Cu3Al2GaSe6 (C2) by rVV10 -> E_form -0.42 eV per atom
Ti3MoC4 (I4/mmm) by AM05 (remark: doubtful: it includes the strain energy of another functional's geometry) -> E_form -0.76 eV per atom
Cu3TeSe3Br (R3m) by r2SCAN meta-GGA -> E_form -0.22 eV per atom
Ni4CoAl5 (P4/mmm) by SevenNet-0 (machine-learned potential) -> E_form -0.67 eV per atom
GeSnC (Ima2) by r2SCAN meta-GGA -> E_form 0.70 eV per atom
CrNi2S4 (P-1) by r2SCAN meta-GGA (remark: not the ground state; doubtful: it includes the strain energy of another functional's geometry) -> E_form -0.58 eV per atom
RuCo6Ni2 (Immm) by DFT (PBEsol) (remark: doubtful: two programs disagree under PBEsol) -> E_form 0.08 eV per atom
BaMgSn2O6 (R3) by MS1 -> E_form -2.19 eV per atom
Co3Pt4Cu5 (P3m1) by SevenNet-0 (machine-learned potential) -> E_form 0.06 eV per atom
GaS (gallium monosulfide) (P6_3/mmc), starting prototype: NiAs by DFT-LDA (remark: doubtful: it includes the strain energy of another functional's geometry) -> E_form -0.52 eV per atom [lab value: GaS (hexagonal, P63/mmc): formation enthalpy = -209.2 kJ/mol (298 K)]
Co3P2O8 (Cmce) by DFT (PBEsol) -> E_form -1.58 eV per atom
MoRuCo (P63/mmc) by DFT (PBEsol) -> E_form -0.02 eV per atom